| Crystal | experimental value | Functional | Schottky barrier height for electrons [eV] |
|---|---|---|---|
| Cu(111) on Ga2O3(100) (β-gallia structure) | Cu on Ga2O3 (β): Schottky barrier for electrons = 0.98 eV (6e+16 carriers per cm³, n-type, plain Schottky diode, ideality factor 1.05, I-V) | r2SCAN+rVV10 with HSE06 band edges | 0.614 |